Calculated properties

When Mg3GeZn2O6 in P1 is calculated with GGA-PBEsol, the E_form is -1.98 eV per atom.
When RuCo4Si10 in R-3m (+1.5% [0001] uniaxial strain) is calculated with DFT-LDA, the density of states N(E) averaged over approximately EF ± 0.4 eV is 0.367 states/eV per atom.
We ran GGA-PBEsol on PbSc2ZrO6 in I-42m and found that its E_form is -2.89 eV per atom.
When Ti3VC2N2 in R-3m (+1.6% uniaxial strain along [0001], other dimensions held) is calculated with PET-OMAD-S (machine-learned potential), the strain-induced change in total energy is 3.362 meV/atom and the σ (uniaxial, tension positive) is 7.138 GPa.